Simulation summary

According to PBEsol + Boltzmann transport, Ca2Pd3Ge (R-3m) (remark: the same calculation in r2SCAN missed its lab check) has a phonon-limited electrical resistivity along a at 295 K of 17.7 μΩ·cm, an electrical resistivity due to phonon scattering at 295 K, current along c of 7.84 μΩ·cm and a phonon-limited electrical resistivity at 295 K, averaged over directions of 12.5 μΩ·cm. According to PBEsol + Landauer transport, the O interstitial solute at the 70° (10 -6 -4 1)/(8 -6 -2 -9) asymmetric GB in hcp-Ru (site ranked 85 of 137 from the most stable by a learned potential, 0.99 solute atoms per nm²) (remark: the same calculation in r2SCAN missed its lab check on pure metals' clean boundaries) has an impurity-induced excess boundary resistance (resistance × area) of 0.039 fΩ m², a RA product of 0.802 fΩ m², an average electron reflection coefficient, incident from the (10 -6 -4 1) grain of 52.9 %, an average electron reflection coefficient, incident from the (8 -6 -2 -9) grain of 58.6 % and a specific Landauer conductance (per unit area) of 0.6953 ×10¹⁵ S/m². According to harmonic transition-state theory on rev-vdW-DF2, the reaction of adsorbed WCl2 with adsorbed H to form adsorbed WCl and adsorbed HCl on the Si-terminated (112) surface of WSi2 in the tetragonal structure (remark: this method missed its lab check on barriers) has a log10 of the forward rate constant in s⁻¹ at 200 °C, per site at unit coverages of -4.6, a log10 of the forward rate constant in s⁻¹ at 300 °C, per site at unit coverages of -1.5, a log10 of the forward rate constant in s⁻¹ at 400 °C, per site at unit coverages of 0.7 and a log10 kb (s⁻¹ per site, unit coverages) at 300 °C of 9.7. At the B2GP-PLYP-D3(BJ)//ωB97X-D3(BJ) level, gaseous BHBr (name: bromohydridoboron) shows an adiabatic ionization energy (AIE) of 7.42 eV. According to RPBE//rev-vdW-DF2, the reaction Ir(CH2CHCH2)3(g) → Ir(s) + 3/2 CH3CHCH2(g) + 3/2 CH2CCH2(g) (remark: this method missed its lab check, putting depositions too far uphill) has a ΔEel for the reaction of 0.07 eV, a ΔrG at 200 °C, pi = 1 bar for every gas of -1.88 eV, a ΔrG at 300 °C, pi = 1 bar for every gas of -2.26 eV and a ΔrG at 400 °C, pi = 1 bar for every gas of -2.62 eV. According to r2SCAN+rVV10, the removal of one surface atom as MoOF4(g) on Mo(110), with half a layer of O in threefold hollows (2×1), after adsorbing 3.6 F per nm² (1.12 nm² cell) (remark: not checked against measurements; an upper bound) has a removal energy at the easiest site found, with any ligands taken from the surface of 7.70 eV. At the r2SCAN+rVV10 level, cerium-doped tetragonal-phase HfO2 (P42/nmc), doping level 18.8% of cation sites (stress-free, one quasi-random Hf26Ce6O64 cell) (remark: the tetragonal cell is distorted, and is tetragonal only on average) shows a ⟨Z*⟩ of Ce of 5.38 e, a ⟨Z*⟩ of Hf of 5.33 e and a ⟨Z*⟩ of O of -2.67 e. According to HSE06 hybrid DFT, Ta replacing Ga (Ta_{Ga}) in wurtzite gallium mononitride (net spin 0 μB at charge +2 and 1 μB at charge +1) (remark: such energies were too low in their lab check) has a vertical photoionisation energy for electron release from charge state +1 of 0.93 eV and a vertical emission energy for radiative hole capture at charge state +1 of 2.28 eV. At the a collision-limit estimate on r2SCAN-D4//PBE0-D3(BJ) level, the gas-phase reaction Si5H12 → Si(SiH3)3 + SiH3 (remark: not checked against measurements) shows an upper-bound log10 k(p→∞) at 200 °C, with k in s⁻¹ of -12.1, an upper-bound log10 k(p→∞) at 300 °C, with k in s⁻¹ of -6.6 and an upper-bound log10 k(p→∞) at 400 °C, with k in s⁻¹ of -2.8. According to DFT (PBEsol), one Cu atom adsorbed on the Rh(111) slab with an applied equibiaxial tensile strain of 3% (remark: not checked against measurements) has a hopping barrier along the easiest diffusion direction of 0.121 eV. At the HSE06 hybrid DFT level, a substitutional H on an O site in amorphous indium zinc oxide (In/Zn = 2/1) (mean over 3 sites with 3 In around the site) (remark: a learned potential made the glass; not checked against measurements; in r2SCAN it would probably ionise first at some sites) shows a lowest Em for one H jump from metal to metal, charge +1 of 1.38 eV. At the r2SCAN meta-GGA level, an O atom (bonded to 4 In; 3.06 Å from the defect) at an O vacancy holding two H (charge +2; as one H on metal and a hydroxyl; the missing O was bonded to 3 In; nearest metals In at 2.1 Å, In at 2.5 Å, Zn at 2.8 Å, In at 2.9 Å and Zn at 3.4 Å) in amorphous oxide with a metal composition of In:Ga:Zn = 4:2:3 (remark: not checked against measurements; a learned potential made the glass; without the cell's charged background, about 0.2 eV higher per unit of positive charge; with the core hole its sign may differ) shows an initial-state O 1s binding energy relative to the average for oxygen in the defect-free film of -0.10 eV and an initial-state O 1s core-level binding energy shift relative to the same atom in the defect-free structure of -0.03 eV. At the r2SCAN+rVV10 level, an anatase cell of 8 TiO2 units with scandium replacing 1 of the titanium atoms and 1 H in the interstices (lowest arrangement found, stress-free, space group Cm, the ideal anatase cell's axes a ≤ b) (remark: this method missed its lab check) shows a soft-mode frequency (E ∥ a) of 155 cm⁻¹, a soft-mode frequency ωs in the b direction of 69 cm⁻¹, a soft-mode frequency along the c axis of 353 cm⁻¹, a fractional soft-mode contribution to ε_ion along a of 0.15, a soft-mode dielectric strength normalised to the sum over all polar phonons (E ∥ b) of 0.13 and a proportion of the ionic dielectric response along c arising from the soft phonon of 0.58. According to r2SCAN on HSE06 geometries, Cu on Hf's site in monoclinic HfO2 (P21/c) (charge -2, spin 1/2, about C1 symmetry, nucleus: O with 4 Hf at 2.12 to 2.25 Å, 4.4 Å from the atom with the most spin) has a quadrupolar coupling constant χ of oxygen-17 of -0.76 MHz and an atomic spin population (Voronoi partitioning) of 0.007 electrons. At the rev-vdW-DF2 on r2SCAN+rVV10 geometries level, one Li atom on free-standing monolayer 1H-WSe2 with one Se vacancy in the upper face (remark: the same calculation in r2SCAN+rVV10 missed its lab check; the path crosses beside the opening) shows an energy at the top of the pass-through barrier, relative to the atom far from the sheet of 1.58 eV and a transition-state energy of through-layer migration, adatom on the pristine layer as reference of 2.61 eV. At the ωB97M-V without VV10//ωB97X-D3(BJ) level, gaseous SiF3(NMe2) (name: (dimethylamino)trifluorosilane) (remark: not checked against measurements) shows a mean static electronic polarisability of 8.30 Å^3.